PBEsol on HSE06 geometries run on C-type yttrium sesquioxide, germanium-for-yttrium substitution next to an oxygen vacancy defect, charge -2, spin 1/2, on the Y site with 6 O at a mean 2.28 Å, about C1 symmetry, nucleus: O with 4 Y at 2.19 to 2.32 Å, 3.43 Å from the atom with the most spin finished: isotropic ¹⁷O hyperfine constant A_iso = -9.07 MHz, uniaxial hyperfine constant b of the oxygen-17 nucleus (A∥ = a + 2b) = -2.34 MHz, ¹⁷O C_Q = -0.84 MHz, Voronoi spin population of the atom = 0.033 electrons
r²SCAN run on monoclinic zirconium(IV) oxide, nitrogen-for-oxygen substitution next to a tantalum-for-zirconium substitution, charge state 0, at the O site coordinated by 4 Zr at 2.15–2.27 Å finished: mean Bader charge on the 2 O atoms in the lower-valued of 2 groups at 2.2 Å from the defect centre = -1.33 e, Bader charge on a single O atom at 2.2 Å from the defect centre, the higher of 2 distinct values there = -1.27 e, Bader effective charge of an individual O atom at a distance of 2.6 Å from the defect center = -1.27 e, Zr Bader charge averaged over 2 atoms located 2.7 Å from the center of the defect = 2.62 e, Bader effective charge of an individual O atom at a distance of 2.7 Å from the defect center = -1.33 e, Bader effective charge of an individual Zr atom at a distance of 3.1 Å from the defect center = 2.64 e
RPBE//rev-vdW-DF2 run on reaction Al(EtCp)(CH3)2* → Al(EtCp)(CH3)* + CH3* on Al-terminated Ni2Al3(10-11) (remark: the saddle has no imaginary mode on a rigid slab; the saddle is mainly another motion than the bond's breaking; further bonds break past the saddle) finished: transition-state energy relative to the gas-phase reactant = -0.34 eV
HSE run on interstitial O near the interface of monoclinic HfO2(001) on amorphous SiO2, 0.1 Å into the amorphous SiO2 from interface 2, bonded to 2 Si at charge 0, bonded to 2 Si at charge -2 (remark: one site in one model; shallow levels aren't counted; includes a wider rearrangement of the stack; the defect moves or rebonds away from this site; its depth differs with its charge) finished: lowest-formation-energy charge state at the VBM of monoclinic HfO2 = 0.00 e, stable charge state at E_F = E_CBM of monoclinic HfO2 = -2 e
LC-ωPBE-D3(BJ)/SMD//B3LYP-D4 run on breaking by HF2⁻ in the presence of NH4⁺, in water, of the Si-Si bond of an edge Si(OH)F-Si on a ten-atom silicon cage capped with H (a (100)-face cluster model of silicon), associative mechanism, 3 additional explicit waters, preformed etchant complex at 1 mol/L (remark: this method missed its lab check; the change with temperature is unreliable) finished: common logarithm of the transition-state theory (TST) rate per bond per second with 1 molar pre-associated etchant at 80 °C = 1.4
HISS + one-dimensional multiphonon theory with HSE06 coupling run on wurtzite aluminium nitride, aluminum-on-nitrogen antisite defect, net spin moment: 2 μB for charge +2, 3 μB for charge +1 (remark: other routes probably dominate; such values missed their lab check badly, and real capture can be far faster) finished: direct nonradiative multiphonon electron capture cross section at T = 300 K, initial charge state +2 = 9.6e-23 cm²
a mean-field microkinetic model on rev-vdW-DF2 (worse than guessing on published processes) run on plasma-free ALD of Ru metal on Ru(0001) with [RuCl2(CO)3]2 and Zn(C2H5)2, doses: 10 Pa for 2 s then 100 Pa for 10 s, with 5 s purges (remark: this model missed its lab check; the model has no sink for the precursor's carbon, so any that stays limits growth; no growth of Ru, with solid C favoured; that may be false, as this functional puts deposition too far uphill; a gap in growth may be false, as a full layer can jam in the model) finished: net Ru loading per cycle at T = 100 °C = 0.010 atoms/nm²
HSE run on interstitial F in amorphous HfO2 and amorphous SiO2 layers between TiN(001) electrodes, with O in excess by 1.7 per nm², 2.0 Å from the electrode's outer plane at interface 2 (with the amorphous SiO2), 8.6×10¹³ per cm² (remark: one site in one model) finished: number of electrons donated to the metal gate by the defect, Bader partitioning = -0.56, Q_Bader(F) = -0.68 e
r²SCAN run on amorphous In-Ga-Zn oxide (In:Ga:Zn = 2:1:3), Ga atom (bonded to 4 O; to 5 O without the defect; 3.36 Å from the defect) at an O vacancy (charge 0; the missing O was bonded to 3 In and 1 Zn; nearest metals In at 2.2 Å, In at 2.3 Å, Zn at 2.4 Å, Zn at 3.2 Å and Zn at 3.2 Å) (remark: not checked against measurements; a learned potential made the glass; it may ionize in a larger cell; includes a lasting rearrangement of the glass; with the core hole its sign may differ) finished: initial-state Ga 1s binding energy relative to the average for gallium in the defect-free film = 0.37 eV, defect-induced initial-state shift in the Ga 1s binding energy of the same atom = 0.48 eV
harmonic transition-state theory on r2SCAN+rVV10//rev-vdW-DF2 run on reaction Cu(dmap)2* → Cu(CH3N(CH3)CH2CH(CH2)O)(dmap)* + H* on Al-terminated θ-CuAl2(001) precovered with 1.6 dmap per nm², 1.83 nm² cell, dmap: 1-dimethylamino-2-propoxide (remark: the same calculation in rev-vdW-DF2 missed its lab check on clean surfaces' barriers; the layer rearranges into a higher form than its reference, and a lower one may exist; the surface itself rearranges; may be too fast, as any rise to the separated fragments isn't counted) finished: log10(k_f/s⁻¹) at 200 °C = -5.2, log10(k_f/s⁻¹) at 300 °C = -2.0, log10(k_f/s⁻¹) at 400 °C = 0.2
ωB97X-D3(BJ) run on transition state of the gas-phase addition Mo((CH3)3CN)2(N(CH3)2)2 + SiH4 → Mo((CH3)3CNH)((CH3)3CN)(N(CH3)2)2(SiH3), reaction path with spin multiplicity 1 finished: interatomic distance R(H-Si) of the cleaving bond = 2.24 Å, breaking-bond H-Si MBO = 0.41, d(Mo–Si) of the forming bond = 3.71 Å, Mayer bond order of the developing molybdenum–silicon bond = 0.19, d(H–N) of the forming bond = 1.10 Å, Mayer bond order of the developing hydrogen–nitrogen bond = 0.65
ωB97M-V//ωB97X-D3(BJ) run on the gas-phase dissociative electron attachment e⁻ + Sc(allyl)3 → Sc(allyl)2⁻ + allyl (remark: not checked against measurements; a ground state's spin is unsure) finished: thermodynamic threshold energy at 0 K = 2.57 eV
r2SCAN+rVV10 run on hydroxylated monoclinic HfO2 (001) with a bridging OH density of 7.6 nm⁻², reaction O-H* + O-Si(SiCl3)Cl2* → (O)2Si(SiCl3)Cl* + HCl (later ligand exchange; following O-H* + Si2Cl6 → O-Si(SiCl3)Cl2* + HCl; the grafted Si is bonded to two O and one OH of the surface; SiCl3 = trichlorosilyl), calculated in a cell of 1.06 square nanometers (remark: the saddle covers only part of the step; the saddle may be that of another motion) finished: ΔE_ZPE for the activation barrier = 0.00 eV
r2SCAN molecular dynamics run on initially clean Cu(110) with 1.4 N atoms added per nm², recoil ejection of N from the surface, 4.789 eV N recoil perpendicular to and away from the surface, outermost site, 5 N–Cu surface bonds, cell area 0.72 nm², 0 K, one run finished: m(N) within the atomic spheres at t = 6.83 fs = 0.00 μB, m(N) within the atomic spheres at t = 14.98 fs = 0.83 μB, m(N) within the atomic spheres at t = 26.64 fs = 1.48 μB, m(N) within the atomic spheres at t = 40.11 fs = 1.72 μB, m(N) within the atomic spheres at t = 62.56 fs = 1.84 μB
r2SCAN on HSE06 geometries run on diamond cubic elemental silicon in Fd-3m, selenium at a substitutional site next to the chlorine interstitial, charge 0, spin 1/2, about Cs symmetry, nucleus: Si with 3 Si at 2.33 to 2.36 Å and 1 Se at 2.46 Å, with the most spin, mean of 2 alike (remark: probably depends on the cell's size; sensitive to the k-mesh; the isotropic part lacks core polarization) finished: Fermi-contact hyperfine coupling a for silicon-29 = -12.1 MHz, anisotropic ²⁹Si hyperfine constant b (A∥ = a + 2b) = -6.64 MHz
TASK run on oxygen interstitial (O_i) in the vicinity of the monolayer WS2/a-HfO2 interface, 0.3 Å into the monolayer WS2 from interface 1, bonded to 3 Hf at charge +1, bonded to 3 Hf at charge -2 (remark: one site in one model; one charge is only metastable; includes a wider rearrangement of the stack; the defect moves or rebonds away from this site; not converged with the cell's size; its depth differs with its charge; the same calculation in HSE06 missed its lab check) finished: energy separation from the monolayer WS2 VBM up to the (+1/0) transition level = -1.45 eV, energy separation from the monolayer WS2 VBM up to the (0/-1) transition level = 2.38 eV
GGA-PBEsol run on perovskite CaTiO3 with 1 K for Ca and 1 Ta for Ti per 8 formula units, single SQS, zero stress, space group P1 (remark: not checked against measurements) finished: calculated electronic band gap = 2.37 eV
LDA on r2SCAN+rVV10 geometries run on c-CeO2(100) (fluorite, Fm-3m, free-standing slab, 6 cation layers), surface substitution 3 O → 2 N, coverage 1 per 29 Å² on each side (remark: not checked against measurements) finished: specific surface energy (mean of both faces, relative to the crystal and free NH3 and H2O at 0 K) = 4.47 J m-2, energy relative to the bulk cubic (fluorite, Fm-3m) phase and free NH3 and H2O at 0 K = 1368.9 meV per cation, substitution energy relative to the bare film per 3 O replaced with 2 N, with NH3 as reactant and H2O as product (negative if favourable) = 4.697 eV, magnitude of the vacuum-level offset between the two faces = 0.00 eV
TASK run on Se-substituted N dangling bond (three Ga back-bonds) near the Si3N4/polar GaN interface, N-face GaN(000-1)/Si3N4, interface no. 2, 1.1 Å on the GaN side (remark: one site in one model; shallow levels aren't counted; the defect moves or rebonds away from this site; its depth differs with its charge) finished: equilibrium charge state with E_F = E_VBM of GaN = 2 e, stable charge state for the Fermi level at the GaN conduction band minimum = 0.00 e
r2SCAN+rVV10 run on clean (11-20) face of InN, reaction GeH4(g) → GeH3* + H* (dissociative adsorption; GeH3 goes to the N atom and H to the In atom) at two bonded surface atoms (bare In and bare N), cell cross-section 1.40 nm² parallel to the surface finished: ZPE contribution to the surface reaction barrier E_a, referenced to the adsorbed reactant = -0.06 eV, ZPE contribution to the saddle-point energy relative to the separated reactants = -0.03 eV, zero-point vibrational energy (ZPVE) correction to the adsorption energy of the reactant before it reacts = 0.03 eV, change in the product's energy relative to the separated reactants on including ZPE = 0.00 eV
RPBE ΔSCF on r2SCAN+rVV10 geometries run on uncovered (111) face of iridium, C atom (bonded to 3 H and N; one of 8 alike) of intact adsorbed Hf(NMe2)4, coverage = 0.98/nm2 (remark: not checked against measurements) finished: core-level C 1s binding-energy shift (relative to C bonded to 3 H and N in gaseous Hf(NMe2)4, a mean over 8 such atoms, after adding the adsorbate-free surface's work function) = -0.85 eV
HSE run on 4H-carborundum, ruthenium interstitial, 4H polytype, charge -1, spin 1/2, about C1 symmetry, nucleus: Si with 4 C at 1.86 to 2.01 Å and 1 Ru at 2.28 Å, 2.28 Å from the atom with the most spin finished: Voronoi spin population of the atom = 0.007 electrons, PAW-sphere s spin population of the atom = -0.002 electrons, N_p↑ − N_p↓ in the atom's PAW sphere = -0.004 electrons, d-orbital spin population in the atom's PAW sphere = 0.006 electrons
HSE run on a Ga vacancy near the interface of Al2O3 on As-terminated In0.5Ga0.5As(001), 2.4 Å into the In0.5Ga0.5As from interface 2, the lower As-terminated (001) face of In0.5Ga0.5As against Al2O3, at a site bonded to 4 As (remark: one site in one model; the defect moves or rebonds away from this site) finished: integrated spin density in charge state 0 = 1 μB, shortest As–As internuclear distance across the vacancy with defect charge q = 0 = 2.41 Å, largest Hirshfeld atomic magnetic moment, on As, in charge state 0 = 0.37 μB
PBEsol on HSE06 geometries run on α-aluminum(III) oxide, manganese-for-aluminum substitution, charge +1, spin 3/2, about C3 symmetry, nucleus: Al with 6 O at 1.85 to 1.96 Å, 3.28 Å from the atom with the most spin, mean of 3 alike (remark: the isotropic part lacks core polarization) finished: isotropic hyperfine parameter a for ²⁷Al = 2.61 MHz, ²⁷Al anisotropic hyperfine constant b (A∥ = a + 2b) = 0.76 MHz
ωB97X-D3(BJ) run on NiCl2(g) + HN(CH3)2(g) → Ni(N(CH3)2)Cl(g) + HCl(g) finished: 298 K reaction entropy at 1 bar = -2.8 J/(mol K), ZPE contribution to the enthalpy of reaction = -14.8 kJ mol⁻¹
optB86b-vdW on r2SCAN geometries run on zirconium(IV) carbide in Fm-3m, manganese diffusion via vacancies, substituting for C, as a complex with a vacant C site (remark: the same calculation in r2SCAN missed its lab check; a lower path may be missing) finished: extrinsic diffusion activation energy (fixed vacancy concentration) = 1.75 eV
ωB97X-D3(BJ) run on pre-reactive complex in the gas-phase reaction of ZrCl4 with (CH3)2NNH2 forming Zr(CH3N(CH3)NH)Cl3 and HCl, spin singlet finished: separation of the hydrogen and chlorine atoms between which the reaction forms a bond = 2.80 Å, H–Cl Mayer BO (bond made in the reaction) = 0.00
transition-state theory on HSE06-D3(BJ)//r2SCAN+rVV10 run on (10-10) face of α-quartz SiO2 carrying 7.6 vicinal silanol groups per nm², etch step (*O)3SiF + H2O(g) → (*O)2SiF(OH) + *OH (H2O breaking the Si-O back bond), computational cell spanning 1.31 nm² in the surface plane (remark: r2SCAN+rVV10 missed its lab check on barriers) finished: decadic logarithm of the barrier-crossing frequency per vacant site in s⁻¹ from the gas at 1 Torr and 250 °C = -7.0, decadic logarithm of the barrier-crossing frequency per vacant site in s⁻¹ from the gas at 1 Torr and 600 °C = -3.5, decadic logarithm of the barrier-crossing rate constant in s⁻¹ from the adsorbed state at 25 °C = -14.3, decadic logarithm of the barrier-crossing rate constant in s⁻¹ from the adsorbed state at 250 °C = -3.1, decadic logarithm of the barrier-crossing rate constant in s⁻¹ from the adsorbed state at 600 °C = 2.9
ωB97M-V/SMD//B3LYP-D4 run on GeH2(OH)-SeGeH3 in water, dash indicates the target bond, before onset of attack finished: Wiberg bond index of the Ge–Se bond to the leaving group = 0.98, IAO atomic charge at the Ge centre = 0.85 e, charge of the departing Se atom in the intrinsic atomic orbital basis = -0.39 e, orbital energy of the HOMO = -8.962 eV, lowest unoccupied MO energy (orbital may be spatially diffuse) = 0.893 eV
r2SCAN+rVV10 run on free-standing (010) slab of polar orthorhombic (Pca21) Hf0.5Zr0.5O2 with 6 cation layers, polar axis c, Hf and Zr in alternate planes, 2×1 cell, bare, doped with 2 N for O and 1 O vacancy per 53 Å² cell, dopants in the middle layers (remark: not checked against measurements; the doped film is only metastable) finished: mean number of cations bound to N = 4, ⟨d_bond⟩ of N = 2.140 Å, average Bader charge of N = -1.65 e, minimum N–N separation = 3.55 Å, closest N-to-O-vacancy distance = 3.91 Å, mean change in the vectors of bonds distant from the dopant sites = 0.10 Å
r2SCAN+rVV10 on rescaled rev-vdW-DF2 geometries run on single Pd-for-Rh substitution in the uppermost atomic plane of Rh(110) (remark: the same calculation in rev-vdW-DF2 missed its lab check on pure metals) finished: formation energy of substitutional Pd on the Rh site (referenced to the elemental solids) = -0.33 eV, segregation energy E_seg with respect to the same type of site at a depth of 5.2 Å (negative if this site is favoured) = -0.63 eV
r²SCAN run on N on O's site with added H near the interface of amorphous SiO2 on amorphous InGaZnO4, 3.0 Å into the amorphous InGaZnO4 from interface 1 (remark: one site in one model; a metastable level in HSE06; the glass itself may hold the carrier; the passivant doesn't stay bonded at the defect; includes a wider rearrangement of the stack; the same calculation in HSE06 missed its lab check) finished: (+2/+1) charge transition level above the VBM of amorphous InGaZnO4 = 0.88 eV